Simulation summary

With HSE06, we obtain for Al2BaSe4 in Cccm a calculated band gap of 4.03 eV. With r2SCAN+U shifted to the HSE06 gap, we obtain for VBaCsF6 in Imma a refractive index along the a axis at 589 nm of 1.47, a refractive index along the b axis at 589 nm of 1.51 and a refractive index for 589 nm light polarised parallel to the c-axis of 1.51. With r2SCAN+U, we obtain for NpK2RbCl6 in P2_1/c a net spin moment of 0.40 Bohr magnetons per atom. Calculations on V2Nb4Si5 in Ibam with r²SCAN yield a partial DOS of Nb 4d states at EF per eV and Nb atom of 0.82, a partial DOS of V 3d states at EF per eV and V atom of 1.03 and a partial DOS of Si 3p states at EF per eV and Si atom of 0.098. Calculations on Sn2PO4 in C2 with r2SCAN+rVV10 yield a Fermi-level density of states of 0.067 per eV per atom. With r2SCAN+rVV10, we obtain for BiBa4P in P4/mmm an interband imaginary permittivity ε″ at 3 eV of 10 and an interband imaginary permittivity ε″ at 5 eV of 6.5. Calculations on MnCuCs2Br6 in P4/nmm with HSE06 yield a calculated band gap of 1.16 eV. With r²SCAN, we obtain for Ni12SiSb3 in P4/mmm a reflectance at a wavelength of 450 nm of 49 %, a reflectance at a wavelength of 550 nm of 60 %, a reflectance at a wavelength of 633 nm of 66 % and a reflectance at a wavelength of 650 nm of 67 %.